Calculated properties

Q: What does r2SCAN with spin–orbit coupling give for Nb3Se4 [P63/m] (r2SCAN structure)?
A: The (ρ₀λ)_a, constant mean free path is 313 ×10⁻¹⁶ Ω m², the c-axis ρ₀λ figure of merit in the constant-mean-free-path approximation is 17.7 ×10⁻¹⁶ Ω m² and the resistivity-mean free path product ρλ in the constant-λ approximation (from the orientationally averaged conductivity) is 47.7 ×10⁻¹⁶ Ω m².

Q: What does r2SCAN meta-GGA give for Y2Ni2In [P4/mbm] (r2SCAN structure)?
A: The (ρ₀λ)_a, constant mean free path is 17.2 ×10⁻¹⁶ Ω m², the c-axis ρ₀λ figure of merit in the constant-mean-free-path approximation is 12.6 ×10⁻¹⁶ Ω m² and the resistivity-mean free path product ρλ in the constant-λ approximation (from the orientationally averaged conductivity) is 15.3 ×10⁻¹⁶ Ω m².

Q: What does r2SCAN meta-GGA give for BaZn2Si2 [I4/mmm] (r2SCAN lattice parameters and atomic positions)?
A: The (ρ₀λ)_a, constant mean free path is 25.3 ×10⁻¹⁶ Ω m², the c-axis ρ₀λ figure of merit in the constant-mean-free-path approximation is 38.6 ×10⁻¹⁶ Ω m² and the resistivity-mean free path product ρλ in the constant-λ approximation (from the orientationally averaged conductivity) is 28.6 ×10⁻¹⁶ Ω m².

Task: estimate the r2SCAN meta-GGA result for pyrochlore Bi2Ir2O7 (r2SCAN lattice parameters and atomic positions).
Answer: ρλ at constant λ 22.6 ×10⁻¹⁶ Ω m²

Task: estimate the LAK result for CaGaN [P4/nmm] (r2SCAN lattice parameters and atomic positions).
Answer: (ρ₀λ)_a, constant mean free path 17.7 ×10⁻¹⁶ Ω m², c-axis ρ₀λ figure of merit in the constant-mean-free-path approximation 122 ×10⁻¹⁶ Ω m² and resistivity-mean free path product ρλ in the constant-λ approximation (from the orientationally averaged conductivity) 24.8 ×10⁻¹⁶ Ω m²

Q: What does r2SCAN with spin–orbit coupling give for TiPt8 [I4/mmm] (remark: not checked against measurements)?
A: The (ρ₀λ)_a, constant mean free path is 9.45 ×10⁻¹⁶ Ω m², the c-axis ρ₀λ figure of merit in the constant-mean-free-path approximation is 7.99 ×10⁻¹⁶ Ω m² and the orientation-averaged ρ₀λ figure of merit in the constant-mean-free-path approximation is 8.91 ×10⁻¹⁶ Ω m².

Task: estimate the GGA-PBEsol result for Zr2Al [I4/mcm] (r2SCAN structure).
Answer: (ρ₀λ)_a, constant mean free path 14.6 ×10⁻¹⁶ Ω m², c-axis ρ₀λ figure of merit in the constant-mean-free-path approximation 9.25 ×10⁻¹⁶ Ω m² and resistivity-mean free path product ρλ in the constant-λ approximation (from the orientationally averaged conductivity) 12.2 ×10⁻¹⁶ Ω m²

Q: What does HSE06 hybrid DFT give for L12 LiAu3 (r2SCAN lattice parameters and atomic positions)?
A: The ρλ at constant λ is 11.8 ×10⁻¹⁶ Ω m².

Q: What does r2SCAN meta-GGA give for SrGaGe [P63/mmc] (r2SCAN lattice parameters and atomic positions)?
A: The (ρ₀λ)_a, constant mean free path is 35.4 ×10⁻¹⁶ Ω m², the c-axis ρ₀λ figure of merit in the constant-mean-free-path approximation is 20.9 ×10⁻¹⁶ Ω m² and the resistivity-mean free path product ρλ in the constant-λ approximation (from the orientationally averaged conductivity) is 28.8 ×10⁻¹⁶ Ω m².

Q: What does HSE06 hybrid DFT give for LaNi2AsN [Cmcm] (r2SCAN structure, axes a < c < b)?
A: The (ρ₀λ)_a, constant mean free path is 13.4 ×10⁻¹⁶ Ω m², the (ρ₀λ)_b, constant mean free path is 29.6 ×10⁻¹⁶ Ω m², the c-axis ρ₀λ figure of merit in the constant-mean-free-path approximation is 13.1 ×10⁻¹⁶ Ω m² and the resistivity-mean free path product ρλ in the constant-λ approximation (from the orientationally averaged conductivity) is 16.2 ×10⁻¹⁶ Ω m².

Q: What does r2SCAN meta-GGA give for Cs2AgAuCl6 [Fm-3m] (r2SCAN lattice parameters and atomic positions) (remark: without dispersion, so weakly bound layers or chains may lie too far apart)?
A: The ρλ at constant λ is 37.8 ×10⁻¹⁶ Ω m².

Task: estimate the r2SCAN meta-GGA result for LuPt2B [P6222] (r2SCAN lattice parameters and atomic positions).
Answer: (ρ₀λ)_a, constant mean free path 63.8 ×10⁻¹⁶ Ω m², c-axis ρ₀λ figure of merit in the constant-mean-free-path approximation 52.8 ×10⁻¹⁶ Ω m² and resistivity-mean free path product ρλ in the constant-λ approximation (from the orientationally averaged conductivity) 59.7 ×10⁻¹⁶ Ω m²

Q: What does RPBE give for NiAs-type NiBi (remark: not checked against measurements)?
A: The (ρ₀λ)_a, constant mean free path is 8.26 ×10⁻¹⁶ Ω m², the c-axis ρ₀λ figure of merit in the constant-mean-free-path approximation is 11.6 ×10⁻¹⁶ Ω m² and the orientation-averaged ρ₀λ figure of merit in the constant-mean-free-path approximation is 9.13 ×10⁻¹⁶ Ω m².

Task: estimate the HSE06 hybrid DFT result for CaPtIn [Pnma] (structure optimized with r2SCAN, axes chosen so that c > a > b).
Answer: (ρ₀λ)_a, constant mean free path 18.7 ×10⁻¹⁶ Ω m², (ρ₀λ)_b, constant mean free path 11.7 ×10⁻¹⁶ Ω m², c-axis ρ₀λ figure of merit in the constant-mean-free-path approximation 23.4 ×10⁻¹⁶ Ω m² and resistivity-mean free path product ρλ in the constant-λ approximation (from the orientationally averaged conductivity) 16.6 ×10⁻¹⁶ Ω m²

Task: estimate the r2SCAN with spin–orbit coupling result for Zr3Cu4Si4 [Immm] (r2SCAN-optimized geometry with lattice parameters a < b < c).
Answer: (ρ₀λ)_a, constant mean free path 23.0 ×10⁻¹⁶ Ω m², (ρ₀λ)_b, constant mean free path 14.1 ×10⁻¹⁶ Ω m², c-axis ρ₀λ figure of merit in the constant-mean-free-path approximation 20.1 ×10⁻¹⁶ Ω m² and resistivity-mean free path product ρλ in the constant-λ approximation (from the orientationally averaged conductivity) 18.3 ×10⁻¹⁶ Ω m²

Task: estimate the r2SCAN with spin–orbit coupling result for Pd5AgP [P4/mmm] (r2SCAN lattice parameters and atomic positions).
Answer: (ρ₀λ)_a, constant mean free path 13.3 ×10⁻¹⁶ Ω m², c-axis ρ₀λ figure of merit in the constant-mean-free-path approximation 13.0 ×10⁻¹⁶ Ω m² and resistivity-mean free path product ρλ in the constant-λ approximation (from the orientationally averaged conductivity) 13.2 ×10⁻¹⁶ Ω m²

Task: estimate the GGA-PBEsol result for ordered Mg0.75Hg0.25 [R32] (r2SCAN lattice parameters and atomic positions).
Answer: (ρ₀λ)_a, constant mean free path 16.1 ×10⁻¹⁶ Ω m², c-axis ρ₀λ figure of merit in the constant-mean-free-path approximation 17.2 ×10⁻¹⁶ Ω m² and resistivity-mean free path product ρλ in the constant-λ approximation (from the orientationally averaged conductivity) 16.5 ×10⁻¹⁶ Ω m²

Task: estimate the r2SCAN with spin–orbit coupling result for LaIr2 [Fd-3m] (r2SCAN structure).
Answer: ρλ at constant λ 28.4 ×10⁻¹⁶ Ω m²

Task: estimate the r2SCAN meta-GGA result for α2-Au3Zn (r2SCAN-optimized geometry, lattice parameters a > b > c).
Answer: (ρ₀λ)_a, constant mean free path 20.9 ×10⁻¹⁶ Ω m², (ρ₀λ)_b, constant mean free path 17.1 ×10⁻¹⁶ Ω m², c-axis ρ₀λ figure of merit in the constant-mean-free-path approximation 17.8 ×10⁻¹⁶ Ω m² and resistivity-mean free path product ρλ in the constant-λ approximation (from the orientationally averaged conductivity) 18.5 ×10⁻¹⁶ Ω m²

Q: What does LAK give for Pd5ZnP [P4/mmm] (remark: not checked against measurements)?
A: The (ρ₀λ)_a, constant mean free path is 17.2 ×10⁻¹⁶ Ω m², the c-axis ρ₀λ figure of merit in the constant-mean-free-path approximation is 12.4 ×10⁻¹⁶ Ω m² and the orientation-averaged ρ₀λ figure of merit in the constant-mean-free-path approximation is 15.3 ×10⁻¹⁶ Ω m².

Q: What does r2SCAN with spin–orbit coupling give for SrSi2 [P4332] (r2SCAN structure) (remark: its Fermi surface is small, so slight doping could change this greatly; it has a gap, or nearly one, in some functional, so may be no metal)?
A: The ρλ at constant λ is 275 ×10⁻¹⁶ Ω m².

Q: What does r2SCAN meta-GGA give for rock salt LaSe (r2SCAN lattice parameters and atomic positions) (remark: without dispersion, so weakly bound layers or chains may lie too far apart)?
A: The ρλ at constant λ is 12.3 ×10⁻¹⁶ Ω m².

Q: What does r2SCAN meta-GGA give for CaRhIn4 [Pmma] (r2SCAN structure, axes b < c < a)?
A: The (ρ₀λ)_a, constant mean free path is 39.5 ×10⁻¹⁶ Ω m², the (ρ₀λ)_b, constant mean free path is 20.3 ×10⁻¹⁶ Ω m², the c-axis ρ₀λ figure of merit in the constant-mean-free-path approximation is 36.0 ×10⁻¹⁶ Ω m² and the resistivity-mean free path product ρλ in the constant-λ approximation (from the orientationally averaged conductivity) is 29.3 ×10⁻¹⁶ Ω m².

Q: What does GGA-PBEsol give for ScPtSi [Pnma] (structure optimized with r2SCAN, axes chosen so that c > a > b)?
A: The (ρ₀λ)_a, constant mean free path is 22.7 ×10⁻¹⁶ Ω m², the (ρ₀λ)_b, constant mean free path is 10.3 ×10⁻¹⁶ Ω m², the c-axis ρ₀λ figure of merit in the constant-mean-free-path approximation is 29.5 ×10⁻¹⁶ Ω m² and the resistivity-mean free path product ρλ in the constant-λ approximation (from the orientationally averaged conductivity) is 17.2 ×10⁻¹⁶ Ω m².

Q: What does LAK give for Zr2PbC [P63/mmc] (r2SCAN structure)?
A: The (ρ₀λ)_a, constant mean free path is 10.7 ×10⁻¹⁶ Ω m², the c-axis ρ₀λ figure of merit in the constant-mean-free-path approximation is 35.8 ×10⁻¹⁶ Ω m² and the resistivity-mean free path product ρλ in the constant-λ approximation (from the orientationally averaged conductivity) is 13.9 ×10⁻¹⁶ Ω m².

Q: What does HSE06 hybrid DFT give for rock salt YSb (r2SCAN lattice parameters and atomic positions) (remark: without dispersion, so weakly bound layers or chains may lie too far apart)?
A: The ρλ at constant λ is 86.5 ×10⁻¹⁶ Ω m².

Q: What does GGA-PBEsol give for D019 MoIr3 (r2SCAN lattice parameters and atomic positions)?
A: The (ρ₀λ)_a, constant mean free path is 9.58 ×10⁻¹⁶ Ω m², the c-axis ρ₀λ figure of merit in the constant-mean-free-path approximation is 8.46 ×10⁻¹⁶ Ω m² and the resistivity-mean free path product ρλ in the constant-λ approximation (from the orientationally averaged conductivity) is 9.17 ×10⁻¹⁶ Ω m².

Q: What does LAK give for rock-salt ScAs [Fm-3m] (r2SCAN structure)?
A: The ρλ at constant λ is 57.2 ×10⁻¹⁶ Ω m².

Q: What does TASK give for gamma-TiCu [P4/nmm] (remark: not checked against measurements)?
A: The (ρ₀λ)_a, constant mean free path is 9.97 ×10⁻¹⁶ Ω m², the c-axis ρ₀λ figure of merit in the constant-mean-free-path approximation is 17.8 ×10⁻¹⁶ Ω m² and the orientation-averaged ρ₀λ figure of merit in the constant-mean-free-path approximation is 11.7 ×10⁻¹⁶ Ω m².

Task: estimate the LAK result for YCo2Si2 [I4/mmm] (r2SCAN structure).
Answer: (ρ₀λ)_a, constant mean free path 21.0 ×10⁻¹⁶ Ω m², c-axis ρ₀λ figure of merit in the constant-mean-free-path approximation 10.8 ×10⁻¹⁶ Ω m² and resistivity-mean free path product ρλ in the constant-λ approximation (from the orientationally averaged conductivity) 16.0 ×10⁻¹⁶ Ω m²

Q: What does r2SCAN meta-GGA give for CaRu2As2 [I4/mmm] (r2SCAN lattice parameters and atomic positions)?
A: The (ρ₀λ)_a, constant mean free path is 25.4 ×10⁻¹⁶ Ω m², the c-axis ρ₀λ figure of merit in the constant-mean-free-path approximation is 15.4 ×10⁻¹⁶ Ω m² and the resistivity-mean free path product ρλ in the constant-λ approximation (from the orientationally averaged conductivity) is 20.9 ×10⁻¹⁶ Ω m².

Task: estimate the r2SCAN with spin–orbit coupling result for CaRh2Si2 [I4/mmm] (r2SCAN lattice parameters and atomic positions).
Answer: (ρ₀λ)_a, constant mean free path 18.9 ×10⁻¹⁶ Ω m², c-axis ρ₀λ figure of merit in the constant-mean-free-path approximation 13.3 ×10⁻¹⁶ Ω m² and resistivity-mean free path product ρλ in the constant-λ approximation (from the orientationally averaged conductivity) 16.6 ×10⁻¹⁶ Ω m²